formula & case & theory & remark & rise of the absorption edge [eV] & optical effective mass of the holes [m_e] & unscreened plasma energy [eV] \\
\hline
GaAlAs2 (P-4m2) with Si on 3.12% of the As sites (6.8×10²⁰ cm⁻³) & ordered alloy, periodic array of neutral dopants, at the undoped r2SCAN lattice, no spin-orbit coupling & LAK on r2SCAN geometries & the same calculation in HSE06 missed its lab check & 0.146 & 0.522 & 1.34 \\